Relaxed structures from a DFT study of these cases:
- MoO2Cl2 adsorbed on a full inhibitor layer of 1,2-ethanedithiol (bound by ethanedithiol → C2H5S2* + ½ H2; 3.4 per nm²) on bare TiN(100)
- the reaction MoO2Cl2 → MoO2Cl* + Cl* at a full inhibitor layer of 1,2-ethanedithiol (bound by ethanedithiol → C2H5S2* + ½ H2; 3.4 per nm²) on bare TiN(100)
- the reaction [C2H4S2]H* + MoO2Cl2 → [C2H4S2]MoO2Cl* + HCl at a full inhibitor layer of 1,2-ethanedithiol (bound by ethanedithiol → C2H5S2* + ½ H2; 3.4 per nm²) on bare TiN(100)
- MoO2Cl2 adsorbed on a full inhibitor layer of 1,2-ethanedithiol (bound by ethanedithiol → C2H5S2* + ½ H2; 3.4 per nm²), less one molecule per cell, on bare TiN(100)
- the reaction MoO2Cl2 → MoO2Cl* + Cl* at a full inhibitor layer of 1,2-ethanedithiol (bound by ethanedithiol → C2H5S2* + ½ H2; 3.4 per nm²), less one molecule per cell, on bare TiN(100)

They can include metastable forms and reference structures, such as a clean host or a free molecule. Learned potentials proposed many of the starting structures, and made any amorphous part.

A slab (C12H30N80S12Ti80), relaxed in r2SCAN+rVV10 with the first 80 atoms held:
214
Lattice="13.3585 0 0 0 13.3585 0 0 0 25" pbc="T T F"
N 0 0 6
N 6.679 0 6
Ti 4.676 0.668 6
Ti 11.355 0.668 6
N 2.672 1.336 6
N 9.351 1.336 6
Ti 0.668 2.004 6
Ti 7.347 2.004 6
N 5.343 2.672 6
N 12.023 2.672 6
Ti 3.34 3.34 6
Ti 10.019 3.34 6
N 1.336 4.008 6
N 8.015 4.008 6
Ti 6.011 4.676 6
Ti 12.691 4.676 6
N 4.008 5.343 6
N 10.687 5.343 6
Ti 2.004 6.011 6
Ti 8.683 6.011 6
N 0 6.679 6
N 6.679 6.679 6
Ti 4.676 7.347 6
Ti 11.355 7.347 6
N 2.672 8.015 6
N 9.351 8.015 6
Ti 0.668 8.683 6
Ti 7.347 8.683 6
N 5.343 9.351 6
N 12.023 9.351 6
Ti 3.34 10.019 6
Ti 10.019 10.019 6
N 1.336 10.687 6
N 8.015 10.687 6
Ti 6.011 11.355 6
Ti 12.691 11.355 6
N 4.008 12.023 6
N 10.687 12.023 6
Ti 2.004 12.691 6
Ti 8.683 12.691 6
Ti 0 0 8.112
Ti 6.679 0 8.112
N 4.676 0.668 8.112
N 11.355 0.668 8.112
Ti 2.672 1.336 8.112
Ti 9.351 1.336 8.112
N 0.668 2.004 8.112
N 7.347 2.004 8.112
Ti 5.343 2.672 8.112
Ti 12.023 2.672 8.112
N 3.34 3.34 8.112
N 10.019 3.34 8.112
Ti 1.336 4.008 8.112
Ti 8.015 4.008 8.112
N 6.011 4.676 8.112
N 12.691 4.676 8.112
Ti 4.008 5.343 8.112
Ti 10.687 5.343 8.112
N 2.004 6.011 8.112
N 8.683 6.011 8.112
Ti 0 6.679 8.112
Ti 6.679 6.679 8.112
N 4.676 7.347 8.112
N 11.355 7.347 8.112
Ti 2.672 8.015 8.112
Ti 9.351 8.015 8.112
N 0.668 8.683 8.112
N 7.347 8.683 8.112
Ti 5.343 9.351 8.112
Ti 12.023 9.351 8.112
N 3.34 10.019 8.112
N 10.019 10.019 8.112
Ti 1.336 10.687 8.112
Ti 8.015 10.687 8.112
N 6.011 11.355 8.112
N 12.691 11.355 8.112
Ti 4.008 12.023 8.112
Ti 10.687 12.023 8.112
N 2.004 12.691 8.112
N 8.683 12.691 8.112
Ti 4.666 0.661 10.216
Ti 11.334 0.659 10.225
N 2.664 1.337 10.24
Ti 7.373 1.993 10.245
N 5.346 2.676 10.237
Ti 3.309 3.337 10.212
Ti 10.012 3.349 10.244
N 8.012 4.002 10.248
Ti 6.032 4.703 10.236
Ti 12.687 4.653 10.233
N 4.004 5.341 10.238
N 10.687 5.346 10.248
Ti 1.991 6.005 10.228
Ti 8.67 5.995 10.236
N -0.001 6.682 10.248
Ti 4.675 7.341 10.216
Ti 11.358 7.353 10.223
N 2.672 8.017 10.237
N 9.354 8.014 10.236
Ti 0.679 8.712 10.24
Ti 7.352 8.664 10.233
N 5.342 9.352 10.238
Ti 3.326 10.029 10.239
Ti 10.034 10.035 10.243
N 8.019 10.681 10.24
Ti 12.696 11.324 10.241
Ti 6.022 11.366 10.215
N 10.691 12.019 10.238
Ti 2.019 12.683 10.229
N 0.002 13.357 10.242
N 6.682 0.003 10.265
N 9.354 1.334 10.271
Ti 0.669 2.033 10.252
N 12.012 2.663 10.267
N 1.327 4.013 10.258
N 6.678 6.682 10.252
N 12.026 9.345 10.256
N 1.343 10.694 10.267
N 4.016 12.023 10.275
Ti 8.681 12.687 10.263
Ti 5.35 2.668 12.212
Ti 3.99 5.338 12.232
Ti 9.343 8.013 12.23
Ti 5.35 9.334 12.222
Ti 0.006 13.349 12.22
N 11.384 0.618 12.261
N 4.657 0.716 12.251
Ti 2.655 1.371 12.325
N 3.357 3.341 12.293
N 9.997 3.375 12.295
Ti 8 4.023 12.331
N 12.679 4.669 12.326
Ti 10.696 5.369 12.323
N 2.007 6.027 12.307
N 8.686 6.019 12.341
Ti 0.006 6.68 12.251
N 4.665 7.343 12.301
N 11.348 7.341 12.287
Ti 2.672 8.029 12.312
N 7.348 8.68 12.339
Ti 8 10.698 12.312
N 6.022 11.309 12.26
N 12.702 11.35 12.334
Ti 10.682 12.003 12.328
N 2.01 12.723 12.303
Ti 9.366 1.327 12.363
N 0.648 2 12.392
N 7.34 1.998 12.376
Ti 11.988 2.65 12.358
Ti 1.307 4.02 12.435
N 5.99 4.676 12.351
Ti 6.656 6.68 12.426
N 0.689 8.687 12.351
Ti 12.054 9.324 12.393
N 3.375 10.022 12.354
N 10.022 10.002 12.353
Ti 1.37 10.693 12.432
Ti 4.049 12.043 12.361
N 8.677 12.694 12.404
Ti 6.679 13.356 12.371
H 9.838 8.278 14.467
S 10.585 2.171 14.627
H 5.422 4.153 14.612
S 5.371 13.111 14.571
H 0.365 1.851 14.785
S 1.663 4.618 14.78
S 1.618 11.376 14.82
H 12.682 13.347 14.809
S 11.29 5.581 14.92
S 6.692 7.06 14.882
S 2.833 7.756 14.919
S 12.159 8.85 14.89
S 7.908 10.446 14.933
S 10.703 11.976 14.911
S 2.742 1.486 14.991
S 7.799 4.024 15.038
H 11.473 10.799 15.034
H 2.534 0.141 15.141
H 7.729 2.687 15.183
H 6.905 9.571 15.192
H 3.963 9.821 15.199
H 1.546 7.649 15.307
C 10.506 8.226 15.338
H 10.649 4.478 15.384
C 6.051 4.362 15.478
C 1.089 1.991 15.587
C 11.903 13.174 15.554
H 8.023 12.658 15.707
C 3.232 9.294 15.817
C 5.875 5.8 15.927
C 10.434 6.837 15.935
C 11.216 1.101 15.966
C 1.079 3.434 16.034
H 4.803 6.011 15.973
H 9.384 6.55 16.03
C 7.414 11.811 16.027
C 5.942 12.157 16.015
H 10.061 8.922 16.054
C 2.038 10.184 16.124
H 5.332 11.258 16.122
H 0.054 3.712 16.303
H 5.777 3.673 16.279
H 0.847 1.322 16.416
H 1.162 9.582 16.381
H 12.391 12.701 16.41
H 11.922 1.711 16.536
H 10.378 0.873 16.63
H 3.724 8.977 16.74
H 1.71 3.568 16.915
H 6.294 5.93 16.927
H 10.918 6.817 16.912
H 5.736 12.785 16.888
H 2.286 10.792 16.998
H 7.738 11.524 17.031

A slab (C12ClH29MoN80O2S12Ti80), relaxed in r2SCAN+rVV10 with the first 80 atoms held:
217
Lattice="13.3585 0 0 0 13.3585 0 0 0 27.5" pbc="T T F"
N 0 0 6
N 6.679 0 6
Ti 4.676 0.668 6
Ti 11.355 0.668 6
N 2.672 1.336 6
N 9.351 1.336 6
Ti 0.668 2.004 6
Ti 7.347 2.004 6
N 5.343 2.672 6
N 12.023 2.672 6
Ti 3.34 3.34 6
Ti 10.019 3.34 6
N 1.336 4.008 6
N 8.015 4.008 6
Ti 6.011 4.676 6
Ti 12.691 4.676 6
N 4.008 5.343 6
N 10.687 5.343 6
Ti 2.004 6.011 6
Ti 8.683 6.011 6
N 0 6.679 6
N 6.679 6.679 6
Ti 4.676 7.347 6
Ti 11.355 7.347 6
N 2.672 8.015 6
N 9.351 8.015 6
Ti 0.668 8.683 6
Ti 7.347 8.683 6
N 5.343 9.351 6
N 12.023 9.351 6
Ti 3.34 10.019 6
Ti 10.019 10.019 6
N 1.336 10.687 6
N 8.015 10.687 6
Ti 6.011 11.355 6
Ti 12.691 11.355 6
N 4.008 12.023 6
N 10.687 12.023 6
Ti 2.004 12.691 6
Ti 8.683 12.691 6
Ti 0 0 8.112
Ti 6.679 0 8.112
N 4.676 0.668 8.112
N 11.355 0.668 8.112
Ti 2.672 1.336 8.112
Ti 9.351 1.336 8.112
N 0.668 2.004 8.112
N 7.347 2.004 8.112
Ti 5.343 2.672 8.112
Ti 12.023 2.672 8.112
N 3.34 3.34 8.112
N 10.019 3.34 8.112
Ti 1.336 4.008 8.112
Ti 8.015 4.008 8.112
N 6.011 4.676 8.112
N 12.691 4.676 8.112
Ti 4.008 5.343 8.112
Ti 10.687 5.343 8.112
N 2.004 6.011 8.112
N 8.683 6.011 8.112
Ti 0 6.679 8.112
Ti 6.679 6.679 8.112
N 4.676 7.347 8.112
N 11.355 7.347 8.112
Ti 2.672 8.015 8.112
Ti 9.351 8.015 8.112
N 0.668 8.683 8.112
N 7.347 8.683 8.112
Ti 5.343 9.351 8.112
Ti 12.023 9.351 8.112
N 3.34 10.019 8.112
N 10.019 10.019 8.112
Ti 1.336 10.687 8.112
Ti 8.015 10.687 8.112
N 6.011 11.355 8.112
N 12.691 11.355 8.112
Ti 4.008 12.023 8.112
Ti 10.687 12.023 8.112
N 2.004 12.691 8.112
N 8.683 12.691 8.112
Ti 4.668 0.691 10.233
Ti 11.33 0.651 10.211
N 2.666 1.333 10.248
Ti 0.688 2.028 10.243
N 12.016 2.666 10.242
Ti 3.34 3.333 10.226
Ti 9.994 3.336 10.246
Ti 6.025 4.676 10.247
Ti 12.69 4.67 10.218
N 4.005 5.341 10.241
N 10.683 5.34 10.244
Ti 1.987 5.996 10.232
Ti 8.67 5.995 10.235
N 0.001 6.686 10.246
Ti 4.677 7.341 10.212
Ti 11.358 7.35 10.217
N 2.669 8.011 10.238
N 9.355 8.015 10.229
Ti 0.677 8.712 10.239
Ti 7.355 8.672 10.219
N 5.343 9.352 10.236
Ti 3.326 10.022 10.225
Ti 10.031 10.039 10.246
N 8.02 10.69 10.246
Ti 12.696 11.325 10.238
Ti 6.019 11.364 10.226
N 10.691 12.019 10.249
Ti 2.018 12.666 10.226
N 0.003 13.355 10.247
N 6.677 0.004 10.268
N 9.343 1.337 10.267
Ti 7.343 2.006 10.259
N 5.345 2.679 10.259
N 1.334 4.009 10.251
N 8.009 4.004 10.265
N 6.678 6.677 10.25
N 12.023 9.344 10.258
N 1.339 10.687 10.262
N 4.016 12.028 10.275
Ti 8.688 12.702 10.27
N 4.649 0.714 12.245
N 11.386 0.661 12.242
Ti 12.024 2.66 12.238
Ti 3.992 5.345 12.234
Ti 9.349 8.007 12.219
Ti 5.354 9.331 12.224
Ti 0.003 13.343 12.236
Ti 2.643 1.348 12.322
N 3.332 3.345 12.285
N 10.028 3.359 12.34
Ti 7.995 4.044 12.346
N 12.683 4.67 12.292
Ti 10.692 5.35 12.317
N 2.002 6.021 12.325
Ti 13.356 6.677 12.252
N 4.657 7.344 12.279
N 11.339 7.329 12.268
Ti 2.673 8.032 12.312
N 0.685 8.683 12.343
N 7.357 8.688 12.313
N 3.38 10.01 12.319
Ti 8.014 10.696 12.319
N 6.023 11.304 12.277
N 12.705 11.336 12.323
Ti 10.68 12.022 12.33
N 2.004 12.689 12.303
Ti 6.674 13.341 12.337
Ti 9.352 1.354 12.43
N 0.643 1.999 12.381
N 7.349 1.998 12.369
Ti 5.351 2.697 12.438
N 5.993 4.699 12.358
N 8.688 6.023 12.35
Ti 6.677 6.706 12.405
Ti 12.034 9.32 12.398
N 10.024 10.009 12.367
Ti 4.024 12.032 12.37
N 8.682 12.697 12.418
Ti 1.315 4.007 12.466
Ti 1.357 10.682 12.475
O 5.231 2.593 14.381
H 9.807 8.062 14.429
S 5.24 12.884 14.55
H 0.215 1.627 14.846
S 9.971 1.727 14.777
S 1.517 4.488 14.8
S 6.553 7.231 14.81
S 12.131 8.675 14.842
S 1.757 11.19 14.816
S 11.558 12.324 14.798
S 2.488 1.104 14.933
H 5.1 5.289 14.919
S 11.261 5.393 14.923
S 2.791 7.621 14.9
S 8.104 10.515 15.01
H 7.624 9.242 15.1
H 5.17 10.56 15.055
H 11.861 11.033 15.134
H 8.674 13.123 15.144
S 7.939 4.137 15.204
H 1.547 7.176 15.171
H 10.456 4.377 15.321
C 10.485 8.059 15.297
H 7.571 2.868 15.42
C 0.953 1.82 15.628
C 5.709 5.842 15.638
C 5.487 11.439 15.622
C 9.381 0.315 15.765
Mo 4.472 1.929 15.866
C 10.441 6.684 15.929
C 0.949 3.275 16.026
H 10.034 8.764 15.999
H 3.818 9.415 16.014
H 9.399 6.388 16.071
H 0.75 9.421 16.134
C 1.71 9.938 16.134
C 2.848 8.939 16.151
C 6.882 11.231 16.168
C 10.5 12.764 16.222
H 13.278 3.534 16.298
C 6.698 4.926 16.31
H 5.03 6.245 16.391
H 0.699 1.191 16.486
H 4.789 11.563 16.454
H 7.306 12.167 16.526
H 8.844 0.704 16.636
H 10.113 11.841 16.659
O 3.86 3.193 16.809
H 6.19 4.114 16.833
H 1.58 3.432 16.902
H 10.955 6.693 16.892
H 11.141 13.268 16.948
H 7.281 5.484 17.044
H 6.855 10.532 17.007
H 2.867 8.414 17.111
H 1.771 10.514 17.063
Cl 5.896 0.983 17.467

A slab (C12ClH29MoN80O2S12Ti80, net moment 1.4 μB), relaxed in r2SCAN+rVV10 with the first 80 atoms held:
217
Lattice="13.3585 0 0 0 13.3585 0 0 0 27.5" pbc="T T F"
N 0 0 6
N 6.679 0 6
Ti 4.676 0.668 6
Ti 11.355 0.668 6
N 2.672 1.336 6
N 9.351 1.336 6
Ti 0.668 2.004 6
Ti 7.347 2.004 6
N 5.343 2.672 6
N 12.023 2.672 6
Ti 3.34 3.34 6
Ti 10.019 3.34 6
N 1.336 4.008 6
N 8.015 4.008 6
Ti 6.011 4.676 6
Ti 12.691 4.676 6
N 4.008 5.343 6
N 10.687 5.343 6
Ti 2.004 6.011 6
Ti 8.683 6.011 6
N 0 6.679 6
N 6.679 6.679 6
Ti 4.676 7.347 6
Ti 11.355 7.347 6
N 2.672 8.015 6
N 9.351 8.015 6
Ti 0.668 8.683 6
Ti 7.347 8.683 6
N 5.343 9.351 6
N 12.023 9.351 6
Ti 3.34 10.019 6
Ti 10.019 10.019 6
N 1.336 10.687 6
N 8.015 10.687 6
Ti 6.011 11.355 6
Ti 12.691 11.355 6
N 4.008 12.023 6
N 10.687 12.023 6
Ti 2.004 12.691 6
Ti 8.683 12.691 6
Ti 0 0 8.112
Ti 6.679 0 8.112
N 4.676 0.668 8.112
N 11.355 0.668 8.112
Ti 2.672 1.336 8.112
Ti 9.351 1.336 8.112
N 0.668 2.004 8.112
N 7.347 2.004 8.112
Ti 5.343 2.672 8.112
Ti 12.023 2.672 8.112
N 3.34 3.34 8.112
N 10.019 3.34 8.112
Ti 1.336 4.008 8.112
Ti 8.015 4.008 8.112
N 6.011 4.676 8.112
N 12.691 4.676 8.112
Ti 4.008 5.343 8.112
Ti 10.687 5.343 8.112
N 2.004 6.011 8.112
N 8.683 6.011 8.112
Ti 0 6.679 8.112
Ti 6.679 6.679 8.112
N 4.676 7.347 8.112
N 11.355 7.347 8.112
Ti 2.672 8.015 8.112
Ti 9.351 8.015 8.112
N 0.668 8.683 8.112
N 7.347 8.683 8.112
Ti 5.343 9.351 8.112
Ti 12.023 9.351 8.112
N 3.34 10.019 8.112
N 10.019 10.019 8.112
Ti 1.336 10.687 8.112
Ti 8.015 10.687 8.112
N 6.011 11.355 8.112
N 12.691 11.355 8.112
Ti 4.008 12.023 8.112
Ti 10.687 12.023 8.112
N 2.004 12.691 8.112
N 8.683 12.691 8.112
Ti 4.667 0.697 10.239
Ti 11.33 0.651 10.211
N 2.666 1.333 10.245
Ti 0.692 2.029 10.241
N 12.016 2.666 10.242
Ti 3.342 3.33 10.224
Ti 9.992 3.335 10.248
Ti 6.023 4.67 10.245
Ti 12.69 4.67 10.218
N 4.005 5.341 10.24
N 10.682 5.339 10.244
Ti 1.986 5.995 10.232
Ti 8.669 5.994 10.235
N 0.001 6.686 10.246
Ti 4.678 7.341 10.212
Ti 11.359 7.349 10.216
N 2.67 8.011 10.237
N 9.355 8.015 10.229
Ti 0.678 8.712 10.238
Ti 7.355 8.672 10.218
N 5.343 9.352 10.236
Ti 3.326 10.023 10.227
Ti 10.032 10.039 10.245
N 8.021 10.689 10.245
Ti 12.697 11.325 10.238
Ti 6.017 11.365 10.226
N 10.692 12.019 10.249
Ti 2.021 12.669 10.228
N 0.004 13.356 10.247
N 6.676 0.003 10.27
N 9.341 1.337 10.268
Ti 7.337 2.006 10.257
N 5.346 2.679 10.26
N 1.335 4.009 10.252
N 8.009 4.003 10.264
N 6.677 6.674 10.251
N 12.023 9.344 10.258
N 1.341 10.688 10.262
N 4.016 12.03 10.281
Ti 8.688 12.703 10.27
N 4.651 0.719 12.246
N 11.386 0.661 12.243
Ti 12.023 2.662 12.236
Ti 3.995 5.344 12.231
Ti 9.351 8.006 12.218
Ti 5.354 9.331 12.224
Ti 0.003 13.342 12.236
Ti 2.638 1.36 12.342
N 3.334 3.347 12.28
N 10.027 3.358 12.341
Ti 7.992 4.043 12.345
N 12.682 4.671 12.29
Ti 10.691 5.349 12.318
N 2.002 6.021 12.325
N 8.686 6.022 12.35
Ti 13.354 6.679 12.253
N 4.657 7.342 12.279
N 11.338 7.328 12.267
Ti 2.673 8.03 12.312
N 0.687 8.685 12.341
N 7.357 8.686 12.312
N 3.381 10.01 12.319
Ti 8.016 10.693 12.319
N 6.025 11.299 12.272
N 12.707 11.336 12.323
Ti 10.681 12.02 12.329
N 2.004 12.691 12.301
Ti 6.675 13.338 12.345
Ti 9.358 1.351 12.436
N 0.644 2.002 12.377
N 7.346 1.998 12.361
N 5.991 4.693 12.351
Ti 6.679 6.713 12.408
Ti 12.035 9.321 12.397
N 10.025 10.008 12.366
Ti 4.026 12.034 12.383
N 8.682 12.697 12.419
Ti 1.312 4.014 12.473
Ti 1.359 10.682 12.481
Ti 5.336 2.685 12.551
O 5.24 2.598 14.395
H 9.823 8.052 14.431
S 5.271 12.876 14.547
H 0.228 1.594 14.85
S 9.963 1.721 14.776
S 1.499 4.487 14.799
S 6.547 7.243 14.806
S 12.148 8.66 14.835
S 1.762 11.198 14.813
S 11.557 12.324 14.797
S 2.528 1.156 14.892
H 5.109 5.287 14.919
S 11.263 5.38 14.921
S 2.791 7.617 14.896
H 5.21 10.535 15.005
S 8.136 10.506 15
H 7.673 9.228 15.086
H 11.868 11.037 15.136
H 8.669 13.116 15.149
S 7.946 4.129 15.199
H 1.543 7.186 15.171
H 10.451 4.37 15.318
C 10.501 8.049 15.298
H 7.524 2.871 15.382
C 0.981 1.804 15.614
C 5.718 5.845 15.635
C 5.513 11.41 15.588
C 9.377 0.31 15.767
C 10.456 6.676 15.932
Mo 4.497 1.94 15.973
C 0.945 3.26 16.018
H 10.056 8.757 15.999
H 3.832 9.416 15.986
H 9.414 6.386 16.081
C 2.864 8.943 16.137
H 0.765 9.427 16.135
C 1.726 9.942 16.128
C 6.899 11.2 16.155
C 10.5 12.765 16.223
H 13.271 3.504 16.291
C 6.715 4.937 16.303
H 5.038 6.244 16.391
H 4.801 11.518 16.411
H 0.757 1.17 16.476
H 7.311 12.133 16.533
H 8.839 0.7 16.637
H 10.118 11.842 16.664
H 6.212 4.131 16.84
O 3.88 3.235 16.867
H 1.576 3.424 16.892
H 10.975 6.684 16.891
H 11.142 13.274 16.945
H 7.307 5.502 17.025
H 6.864 10.488 16.982
H 2.893 8.424 17.1
H 1.795 10.519 17.057
Cl 5.932 0.927 17.533

A slab (C10Cl2H25MoN80O2S10Ti80), relaxed in r2SCAN+rVV10 with the first 80 atoms held:
210
Lattice="13.3585 0 0 0 13.3585 0 0 0 25" pbc="T T F"
N 0 0 6
N 6.679 0 6
Ti 4.676 0.668 6
Ti 11.355 0.668 6
N 2.672 1.336 6
N 9.351 1.336 6
Ti 0.668 2.004 6
Ti 7.347 2.004 6
N 5.343 2.672 6
N 12.023 2.672 6
Ti 3.34 3.34 6
Ti 10.019 3.34 6
N 1.336 4.008 6
N 8.015 4.008 6
Ti 6.011 4.676 6
Ti 12.691 4.676 6
N 4.008 5.343 6
N 10.687 5.343 6
Ti 2.004 6.011 6
Ti 8.683 6.011 6
N 0 6.679 6
N 6.679 6.679 6
Ti 4.676 7.347 6
Ti 11.355 7.347 6
N 2.672 8.015 6
N 9.351 8.015 6
Ti 0.668 8.683 6
Ti 7.347 8.683 6
N 5.343 9.351 6
N 12.023 9.351 6
Ti 3.34 10.019 6
Ti 10.019 10.019 6
N 1.336 10.687 6
N 8.015 10.687 6
Ti 6.011 11.355 6
Ti 12.691 11.355 6
N 4.008 12.023 6
N 10.687 12.023 6
Ti 2.004 12.691 6
Ti 8.683 12.691 6
Ti 0 0 8.112
Ti 6.679 0 8.112
N 4.676 0.668 8.112
N 11.355 0.668 8.112
Ti 2.672 1.336 8.112
Ti 9.351 1.336 8.112
N 0.668 2.004 8.112
N 7.347 2.004 8.112
Ti 5.343 2.672 8.112
Ti 12.023 2.672 8.112
N 3.34 3.34 8.112
N 10.019 3.34 8.112
Ti 1.336 4.008 8.112
Ti 8.015 4.008 8.112
N 6.011 4.676 8.112
N 12.691 4.676 8.112
Ti 4.008 5.343 8.112
Ti 10.687 5.343 8.112
N 2.004 6.011 8.112
N 8.683 6.011 8.112
Ti 0 6.679 8.112
Ti 6.679 6.679 8.112
N 4.676 7.347 8.112
N 11.355 7.347 8.112
Ti 2.672 8.015 8.112
Ti 9.351 8.015 8.112
N 0.668 8.683 8.112
N 7.347 8.683 8.112
Ti 5.343 9.351 8.112
Ti 12.023 9.351 8.112
N 3.34 10.019 8.112
N 10.019 10.019 8.112
Ti 1.336 10.687 8.112
Ti 8.015 10.687 8.112
N 6.011 11.355 8.112
N 12.691 11.355 8.112
Ti 4.008 12.023 8.112
Ti 10.687 12.023 8.112
N 2.004 12.691 8.112
N 8.683 12.691 8.112
Ti 11.344 0.638 10.224
Ti 4.685 0.661 10.213
N 2.679 1.339 10.231
Ti 0.681 2.011 10.22
Ti 7.372 1.974 10.245
N 5.353 2.675 10.241
N 12.022 2.671 10.247
Ti 3.326 3.345 10.214
Ti 12.702 4.687 10.235
N 10.681 5.331 10.242
Ti 1.994 6.037 10.229
Ti 8.664 5.985 10.234
Ti 4.672 7.33 10.237
Ti 11.35 7.328 10.205
N 2.673 8.025 10.249
N 9.343 8.011 10.236
Ti 0.669 8.694 10.23
Ti 7.33 8.662 10.233
N 5.34 9.356 10.247
Ti 3.325 10.017 10.247
Ti 10.022 10.039 10.233
N 8.019 10.678 10.248
Ti 6.049 11.377 10.243
Ti 12.701 11.364 10.237
N 4.011 12.021 10.24
Ti 1.989 12.704 10.224
Ti 8.684 12.69 10.25
N 0 0.01 10.251
N 6.689 -0.001 10.261
N 9.362 1.33 10.28
Ti 10.001 3.34 10.25
N 1.338 4.02 10.258
N 8.008 3.992 10.252
Ti 6.027 4.7 10.255
N 4 5.342 10.267
N 6.672 6.677 10.26
N 13.353 6.692 10.263
N 12.02 9.346 10.262
N 1.336 10.695 10.254
N 10.685 12.012 10.257
N 11.366 0.651 12.245
Ti 5.346 2.656 12.221
Ti 12.038 2.684 12.245
N 11.289 7.317 12.223
Ti 9.335 7.993 12.218
Ti 5.345 9.345 12.243
Ti 4.02 12.029 12.225
N 4.669 0.668 12.28
Ti 2.677 1.357 12.302
N 7.351 2.002 12.34
N 0.689 2.053 12.31
N 3.374 3.306 12.272
N 10.029 3.333 12.349
Ti 8.006 4.006 12.344
N 12.709 4.681 12.338
Ti 3.967 5.326 12.329
Ti 10.693 5.313 12.321
N 8.683 5.998 12.33
N 1.976 6.067 12.266
Ti 13.317 6.706 12.344
N 4.653 7.348 12.333
Ti 2.675 8.058 12.334
N 0.69 8.709 12.287
N 7.341 8.679 12.338
N 10.024 9.972 12.325
Ti 1.332 10.717 12.345
Ti 8.006 10.689 12.334
N 12.688 11.336 12.278
N 2.017 12.71 12.329
N 8.698 12.676 12.348
Ti 0.005 0.058 12.387
Ti 9.409 1.318 12.411
Ti 1.342 4.038 12.373
N 5.985 4.668 12.371
Ti 12.041 9.313 12.357
N 3.351 10.046 12.387
N 6.004 11.354 12.387
Ti 10.698 11.955 12.426
Ti 6.691 0.004 12.466
Ti 6.643 6.671 12.451
O 13.198 0.562 14.341
O 10.867 11.762 14.388
H 10.165 7.732 14.48
S 2.275 4.871 14.592
S 12.552 8.041 14.62
H 5.45 4.106 14.67
S 6.593 0.462 14.821
S 0.609 11.095 14.838
S 2.859 1.183 14.932
Cl 10.157 1.352 14.877
S 11.262 4.997 14.932
S 6.769 7.034 14.874
S 8.255 10.339 14.931
H 1.995 0.14 14.972
S 7.83 3.962 15.01
S 2.78 8.105 15.049
H 3.34 10.44 15.037
Mo 12.251 12.641 15.134
H 7.728 2.614 15.171
H 7.205 9.525 15.198
H 0.84 2.455 15.296
H 10.34 4.103 15.347
C 10.901 7.694 15.296
H 1.476 7.861 15.327
C 6.113 4.338 15.507
H 5.764 11.646 15.499
C 1.787 2.365 15.828
C 2.864 9.795 15.781
C 5.943 5.787 15.925
C 6.501 12.353 15.889
C 2.482 3.704 15.989
H 4.872 6.011 15.956
C 10.732 6.375 16.012
H 10.649 8.519 15.966
H 8.671 12.383 16.017
C 7.849 11.67 16.104
H 3.544 3.568 16.203
C 1.54 10.382 16.245
H 5.882 3.666 16.336
H 9.68 6.222 16.261
H 3.54 9.701 16.632
H 0.915 9.631 16.733
H 1.6 1.909 16.802
H 2.043 4.212 16.851
H 6.352 5.934 16.927
H 11.34 6.332 16.917
H 6.134 12.708 16.856
H 1.724 11.189 16.956
H 7.898 11.206 17.091
Cl 12.405 12.594 17.464
